Computed values

non-crystalline InGaZnO4, O atom (bonded to 2 Ga and 1 Zn; 3.14 Å from the defect) at an O vacancy (charge 0; the missing O was bonded to 1 Ga and 3 Zn; nearest metals Zn at 1.7 Å, Zn at 1.8 Å, Ga at 1.8 Å, Zn at 2.6 Å and In at 3.4 Å) by LAK on r²SCAN geometries (remark: such values missed their lab check; a learned potential made the glass) => C_Q (e²qQ/h) of ¹⁷O 4.11 MHz
amorphous In-Ga-Zn-O (In:Ga:Zn = 4:1:1), O atom (neighbours Ga at 1.86 Å (which has 4 O), Zn at 2.03 Å (4 O), Zn at 2.07 Å (4 O), In at 2.30 Å (4 O); 2.62 Å from the defect) at an O vacancy (charge 0; the missing O was bonded to 1 In, 1 Ga and 2 Zn; nearest metals Ga at 1.6 Å, In at 1.7 Å, Zn at 2.4 Å, Zn at 2.5 Å and Zn at 3.5 Å) by LAK on r²SCAN geometries (remark: such values missed their lab check; a learned potential made the glass) => C_Q (e²qQ/h) of ¹⁷O -3.08 MHz, EFG tensor asymmetry 0.57